Simulation summary

According to HSE06, a neutral Sc vacancy (site 1 of 3) in Y3Sc4InN8 (space group P-4m2) (32-atom cell) has a theoretical widest gap near the Fermi level of 0.918 eV, a theoretical gap between filled and empty levels of 0.000 eV, a net spin moment of the cell of 3 μB and a largest spin moment on one atom of 0.289 μB. According to r2SCAN, a (11-20) film of BaTiF6 (about 7 Å thick, with Br for the outermost F) has a theoretical band gap of 2.3 eV. According to sX-LDA, the rhombohedral Rb₄BeP₂(112̄0) surface (space group R3̄m, No. 166) (film thickness 14.4 Å) has a theoretical smallest direct gap of 0.514 eV. According to PBEsol, F substituting for O in SrRu2O6 (space group P-31m) (1 in 18) (remark: doubtful: the cells may differ in a second way, such as a distortion that only some of them made, so their differences needn't come from the stated change) has a substitution energy of -1.0 eV. According to r2SCAN+rVV10, the neutral oxygen vacancy (VO) (site 2 of 4) in monoclinic LiFeSiO₄ (space group Pc, No. 7) (28-atom cell, μ_i = μ_i(pure element)) (remark: doubtful: it includes the strain energy of another functional's geometry) has a formation energy of 5.5 eV. According to r2SCAN, a neutral Sc-on-Pt antisite (site 2 of 4) in Ca2ScPt7P3 (space group I-4m2) (26-atom cell, from the pure elements) has a formation energy of 0.7 eV. At the SOGGA level, the neutral tin vacancy (VSn) in monoclinic Cu₂SnS₂Se (space group Cm, No. 8) (36-atom cell, μ_i = μ_i(pure element)) shows a formation energy of 1.9 eV. According to PBEsol+U, A15 Nb₃Pt has a density of states within about 0.4 eV of the Fermi level of 1.097 states/eV per atom.